Calculated properties

## tetragonal Zr₂PdAuCu₂In₂ (#115), at the lattice parameters of Zr₂PdNiCu₂In₂
DFT (LDA) results
density of states within about 0.2 eV of the Fermi level: 0.211 states/eV per atom

## tetragonal Sc₂RuPt intermetallic (#123)
SOGGA results
density of states within about 0.2 eV of the Fermi level: 0.251 states/eV per atom